DFT results

formula  case  method  remark  per-cell gain in infrared absorption intensity, given as that of one equally tall line [km/mol]
β-Si3N4(0001) surface terminated with 6.0 NH2 and 6.0 NH per nm²  gain peak (mostly the symmetric N-H stretch of weakly hydrogen-bonded NH2 bonded to Si) in the infrared difference spectrum (after less before, reacting groups only, field normal to the surface, 20 cm-1 line width) of the step N-H* + SiMe3(NMe2) → N-SiMe2(NMe2)* + CH4, cell area 1.5 nm²  r2SCAN+rVV10  not checked against measurements; the product may have lower forms  32
(2×1) reconstruction of clean Si(001)  gain peak (mostly the symmetric Ge-H stretch of GeH3 bonded to Ge) in the infrared difference spectrum (after less before, reacting groups only, field normal to the surface, 20 cm-1 line width) of the step GeH4(g) → GeH3* + H* (at neighbouring atoms of two dimers in one row (bare Si and bare Ge)), cell area 2.4 nm²  r2SCAN+rVV10  not checked against measurements; this method's intensities are noisy on Si and Ge, and weak ones by twofold or more; the product may have lower forms  37
α-cristobalite SiO2(101) with 4.9 NH2 per nm²  gain peak (mostly the rock of CH3 bonded to C) in the infrared difference spectrum (after less before, reacting groups only, field normal to the surface, 20 cm-1 line width) of the step N-H* + Hf(NEtMe)4 → N-Hf(NEtMe)3* + HNEtMe, 1.6 nm² cell  r2SCAN+rVV10  not checked against measurements; one of several forms of this termination; the product may have lower forms  13
(-111) facet of monoclinic HfO2 hydroxylated to 2.3 terminal and 2.3 bridging OH sites per nm²  gain peak (mostly the C-F stretch of CF bonded to C and two F) in the infrared difference spectrum (after less before, reacting groups only, field normal to the surface, 20 cm-1 line width) of the step OH* + CF3COOH → O2CCF3* + H2O, cell area 1.3 nm²  r2SCAN+rVV10  not checked against measurements; the product may have lower forms  130